First-principles data

compound  space group  case  method  remark  calculated bandgap [eV]
La3PSe2  C2/m  -  HSE06  -  0.00
orthorhombic SrGaSb (strontium gallium antimonide)  No. 62  (100) surface, film thickness 12.1 Å  HSE06  -  0.00
tetragonal AuAg₂In intermetallic  No. 119  -  HISS  -  0.00
monoclinic ordered Hf₀.₂₅Zr₀.₇₅O₂  No. 6  -  HSE06  -  4.46
hexagonal BaAgP (barium silver phosphide)  No. 194  (11-20) surface, film thickness 6.6 Å  r²SCAN+SOC  -  0.34
tetragonal AuAgIn intermetallic  No. 107  (110) surface, film thickness 11.2 Å  HISS  -  0.00
GdZnPO  R-3m  -  PBEsol  -  0.46
trigonal Ba₂Rh intermetallic  No. 164  (11-20) surface, film thickness 11.1 Å  HSE06  -  0.00
monoclinic Ir₁₀CoAu intermetallic  No. 12  -  WC  -  0.00
RbAgS3  C2/c  (001) surface, 14.0 Å film  HSE06  -  2.59
MgZn3Ge2O8  R-3m  -  GW (G₀W₀@HSE06)  -  4.55
monoclinic Cu₂ZrSSeTe(001) surface  No. 12  film thickness 21.1 Å  PBEsol  doubtful: the gap is so narrow that the bands may be crossed or inverted  0.04